compound	space group	system	theory	surface energy per unit area [J/m^2]
As<sub>4</sub>Ni<sub>4</sub>Pr<sub>3</sub>	Immm	(017)-oriented surface, spin polarization neglected	r2SCAN	0.98
Cs<sub>2</sub>MnTe<sub>2</sub>	Ibam	(110)-oriented surface	r2SCAN+rVV10	0.22
BiNb<sub>6</sub>W	F4<sub>1</sub>32	(100)-oriented surface	r2SCAN	2.22
SiI2	R-3	(11-20) surface	r2SCAN	0.01
V5CrGa3N3	C2/m	(20-1) surface	r2SCAN	1.78
BiCdNa	Pnma	(012)-oriented surface	r2SCAN+rVV10	0.49
LiSi2N3	Pbcn	(010) surface	r2SCAN	2.22
Be4BP	Pnma	(011) surface	r2SCAN	0.98
D1a Ni<sub>4</sub>W	-	(110)-oriented surface, spin polarization neglected	r2SCAN	2.91
AlAu<sub>4</sub>Sc<sub>2</sub>Zn	P-3m1	(11-22)-oriented surface	r2SCAN	1.47
MnFe<sub>2</sub>O<sub>4</sub> (manganese ferrite)	Cmcm	(131)-oriented surface	r2SCAN+U	1.16
Ca2TiVN4	P21/m	(001) surface	r2SCAN	0.99